Crystal	Space group	System	Functional	Remark	Result
F substituting for O in amorphous Al2O3 sandwiched between Pt(111) electrodes	-	mixed Al/Pt site (2 Al, 1 Pt), 2.5 Å from the electrode's outermost plane at interface 1, 9.9×10¹³ cm⁻²	HSE06	one site in one model; run without spin; not checked against measurements	E_f at the electrode's EF (F2 and O2 molecule references) -1.07 eV
COOH adsorbed on Ir(111) precovered with 1.9 (MeCp) per nm²	-	1.61 nm² cell	rev-vdW-DF2	this method missed its lab check on clean surfaces	formation energy taking H2O(g), CH4(g) and H2(g) as reference states 0.99 eV
ionizing collision of an electron with a free SOF2 molecule producing SOF + F⁺ + 2e	-	-	B2GP-PLYP-D3(BJ)//ωB97X-D3(BJ)	not checked against measurements	thermochemical threshold Eth(0 K) 21.25 eV
the reaction Al(CH3)* → Al* + CH3* on Al/Ir-terminated IrAl(110)	-	-	r2SCAN+rVV10//rev-vdW-DF2	the same calculation in rev-vdW-DF2 missed its lab check; the barrier may be too low, as DFT didn't follow the whole path	activation energy from the adsorbed reactant 1.88 eV
gallium antimonide (GaSb)	F-43m	Mn substituting for Ga at the (111) coherent twin boundary, rotational twin, charge state -1	HSE06 on r2SCAN geometries	not checked against measurements	dopant segregation energy at the site closest to the fault plane, taken from the side of the polar fault with the lower dopant energy, negative values meaning segregation is favored -0.011 eV
gas-phase reaction RhF6 + N2H4 → Rh(NH2NH)F5 + HF	-	-	CCSD(T)//ωB97X-D3(BJ)	the same calculation in ωB97M-V missed its lab check on transition metals' reaction enthalpies; a species has a lower, rearranged form; a species is a high-lying quartet, not what would really form	ΔH_rxn at 298 K -301.2 kJ/mol
porous OSG (SiCOH) network of composition Si27C18O45H54 with three Si atoms for every two methyl groups	-	one Cl2 molecule, diffusion bottleneck in a single cell, its center 2.71 Å from the closest atom of the guest-free glass, closest contact d(Cl–H) = 2.78 Å	transition-state theory on r2SCAN+rVV10	not checked against measurements; the glass is a bond-switching model; may hold only below about 10^4 Pa; for the intact gas, which may also react with the glass; what the saddle joins is unconfirmed; the barrier is only a lower bound for its path; uncertain by an order of magnitude or more; a real film may be far more permeable	log10 permeability coefficient (mol m⁻¹ s⁻¹ Pa⁻¹) for that cell at 25 °C, dilute gas -10.5
nickel zinc germanide (Ni2Zn3Ge)	Fd-3m	geometry optimized at the r²SCAN level	r2SCAN with spin–orbit coupling + Boltzmann transport with a constant relaxation time	the same calculation in r2SCAN missed its lab check on Hall coefficients for a constant mean free path	ordinary Hall effect (OHE) coefficient at 295 K (weak field, negative for electrons) 2.30 ×10⁻¹⁰ m³/C